At the r2SCAN meta-GGA level, monoclinic YMoN3 (No. 15) shows an average Bader volume per Y atom of 13.4 Å3, an average Bader volume per Mo atom of 11.8 Å3 and an average Bader volume per N atom of 16.4 Å3.
According to r2SCAN+rVV10, triclinic C4H3BrO4 (No. 2) has a Br 4p orbital occupancy per atom of 4.9 and a VBM-referenced center of mass of the occupied Br 4p partial DOS of -1.51 eV.
At the r2SCAN meta-GGA level, cubic MnCu2Zn (No. 225) shows a net spin moment of 0.99 μB/atom.
At the r2SCAN meta-GGA level, hcp yttrium trihydride (No. 185) shows an average Bader volume per Y atom of 13.7 Å3 and an average Bader volume per H atom of 8.2 Å3.
According to r2SCAN meta-GGA, orthorhombic Pd3Pt3Ga2 (No. 47) has a CIELAB lightness of 84, a redness (a*) of -1, a colour coordinate b* of 2 and a chroma (C*ab) of 2.
At the r2SCAN meta-GGA level, monoclinic CaP7 (No. 14) shows a modulus of elasticity in shear of 28.3 GPa, a tensile modulus of 70.3 GPa, a ν of 0.24, a ρ of 2.59 g/cm^3, a modulus of hydrostatic compression of 43.3 GPa and a universal elastic anisotropy (AU) of 1.5.
According to r2SCAN meta-GGA, monoclinic Sc4Au2In5 (No. 10) has an In 5p orbital occupancy per atom of 2.3 and an indium 5p band centre (filled states only, Fermi level at zero) of -2.76 eV.
According to r2SCAN meta-GGA, hexagonal Ta2NiZn3 (No. 194) has an energy width ΔE of the hyperbolic window of 0.00 eV and an average interband dielectric loss factor ε″ over the 800–2500 nm band of 49.